DFT results

## Ca2Au2Al (C2/m)
r2SCAN results
absorption cross section per unit volume of a small sphere in water from 400 to 700 nm: 30 μm²/μm³
absorption cross section per unit volume of a small sphere in water from 700 to 1350 nm: 5.0 μm²/μm³

## MgHf2C (P63/mmc)
r2SCAN results
formation energy per atom: -0.54 eV atom⁻¹

## Sn₂P₂Se₆ (No. 14)
r2SCAN+rVV10 shifted to the HSE06 gap results
theoretical onset energy in excess of the band gap E_g: 0.29 eV
photon energy hν at the 10 per micron onset of direct absorption: 2.43 eV
direct-transition absorption coefficient α(589 nm): 1.8 per μm
η_max of an ideal 0.5 μm thick solar cell (direct transitions only): 19.3 %

## L21 Pd₂TiIn
r2SCAN results
R(450 nm): 37 %
R(550 nm): 53 %
R(633 nm): 45 %
R(650 nm): 45 %

## PdAsS (Pbcn)
HSE06 results
theoretical electronic band gap: 1.46 eV

## CaBi₂O₄ (No. 160)
r2SCAN results
theoretical electronic band gap: 1.79 eV

## TlSi₃As₃ (No. 55)
r2SCAN+rVV10 results
Bader volume averaged over Tl sites: 30.9 Å³
Bader volume averaged over Si sites: 15.6 Å³
Bader volume averaged over As sites: 31.3 Å³

## BaRhIn6 (P4/mmm)
r2SCAN results
colour parameter L*: 81
colour parameter a*: 0.00
CIE b*: -2
chroma C*: 2

## HfTiCu (No. 123)
r2SCAN results
nearest-neighbour bond length d(Ti–Cu): 2.70 Å
nearest-neighbour bond length d(Hf–Cu): 2.82 Å

## TlYCdCl₆ (No. 163)
r2SCAN+rVV10 results
CBM effective mass: 0.81 m0

## LaAcSn₆ (No. 123)
r2SCAN results
density of states at the Fermi level: 0.66 per eV per atom

## Ba(O₂)₂ (No. 5)
r2SCAN results
stiffness coefficient c11: 102 GPa
stiffness coefficient c12: 35.6 GPa
stiffness coefficient c13: 34.5 GPa
stiffness coefficient c22: 57.6 GPa
stiffness coefficient c23: 19.1 GPa
stiffness coefficient c33: 49.4 GPa

## Sc2OsGa (P4/mmm), 189Os Mössbauer spectrum
r2SCAN results
δ(Os) relative to the ¹⁸⁹Ir source: -0.98 mm/s

## Ca₂IrCu₃Ga₄ (No. 115)
r2SCAN results
colour parameter L*: 86
colour parameter a*: 2
CIE b*: 8
chroma C*: 8

## Pd₂Pt₁₂B₅ (No. 12)
r2SCAN results
Pd-site V_zz: -3.00 ×10²¹ V/m²
electric field gradient asymmetry η at the palladium nucleus: 0.87
absolute value of eQV_zz/h at the palladium nucleus: 47.9 MHz
highest ν_NQR(Pd): 12.9 MHz

## Na3Mn2CrTe6 (C2/m)
r2SCAN+rVV10 results
Mn 3d partial density of states at the Fermi level per eV per Mn atom: 0.28
Cr 3d partial density of states at the Fermi level per eV per Cr atom: 0.18
Te 5s partial density of states at the Fermi level per eV per Te atom: 0.012
Te 5p partial density of states at the Fermi level per eV per Te atom: 0.52

## U₃Pt₄Ga₂ (No. 12)
r2SCAN results
density of states at the Fermi level: 0.67 per eV per atom

## AcCuOS (P4/nmm)
r2SCAN results
splitting of the top two valence bands: 0.00 eV

## Cu₄CoGe₂S₇ (No. 5)
r2SCAN results
stiffness coefficient c44: 53.1 GPa
stiffness coefficient c55: 33.6 GPa
stiffness coefficient c66: 53.2 GPa
stiffness coefficient c15: -13.7 GPa
stiffness coefficient c25: -1.4 GPa
stiffness coefficient c35: 12.0 GPa

## K₂MnInCl₆ (No. 2)
r2SCAN+U+rVV10 results
formation energy per atom: -1.74 eV atom⁻¹

## TiVAu (No. 129)
r2SCAN results
Ti 3d partial density of states at the Fermi level per eV per Ti atom: 1.43
V 3d partial density of states at the Fermi level per eV per V atom: 1.08
Au 5d partial density of states at the Fermi level per eV per Au atom: 0.098

## Y₇Ta₃O₁₈ (No. 2)
r2SCAN results
stiffness coefficient c45: -14.2 GPa
stiffness coefficient c46: -6.0 GPa
stiffness coefficient c56: -1.3 GPa

## Na₂Cd(SO₄)₂ (No. 15)
r2SCAN results
K_0: 48 GPa

## CaPdSi (Imm2)
r2SCAN results
remark: metallic, and in good metals electrons carry most of the heat
B/G ratio: 2.14
longitudinal sound velocity: 5.37 km/s
transverse wave speed c_T: 2.88 km/s
Debye sound velocity v_D: 3.22 km/s
T_D: 359 K
κ_min: 0.87 W/mK

## V6Ga2Al (P-1)
r2SCAN results
mean atomic volume: 13.7 A^3/atom

## CsLiN₂H₄S₂O₆ (No. 2)
HSE06 results
theoretical electronic band gap: 7.27 eV

## LiAgV₂O₄F₄ (No. 13)
r2SCAN results
Ag 4d electron count per atom (filled states): 9.8
silver 4d band centre (filled states only, valence band top at zero): -1.29 eV
V 3d electron count per atom (filled states): 2.8
vanadium 3d band centre (filled states only, valence band top at zero): -4.26 eV
O 2p electron count per atom (filled states): 4.7
oxygen 2p band centre (filled states only, valence band top at zero): -3.40 eV

## NaCr₃V₂Se₈ (No. 12)
r2SCAN results
m_e* (⊥ ab): 0.72 m0
effective mass of electrons along the crystallographic b axis: 1.0 m0
m_e* along a: 1.2 m0

## Nb3Rh2Pt3 (Pmmm)
r2SCAN results
Nb 4d partial density of states at the Fermi level per eV per Nb atom: 0.79
Rh 4d partial density of states at the Fermi level per eV per Rh atom: 0.60
Pt 5d partial density of states at the Fermi level per eV per Pt atom: 0.36

## CaBiF5 (C2/c)
r2SCAN results
absolute value of eQV_zz/h at the bismuth nucleus: 257 MHz
highest ν_NQR(Bi): 42.2 MHz

## Er(ClO₄)₃·H₂O (No. 2)
r2SCAN results
shear modulus of elasticity: 12.4 GPa
E-modulus: 31.7 GPa
Poisson ratio (ν): 0.28
crystallographic density D_x: 3.40 g/cm3
bulk modulus −V(∂P/∂V): 20.5 GPa
elastic anisotropy index Aᵁ: 2.8

## FeNi₃Al₄ (No. 123)
r2SCAN results
Bader volume averaged over Fe sites: 17.4 Å³
Bader volume averaged over Ni sites: 17.8 Å³
Bader volume averaged over Al sites: 6.2 Å³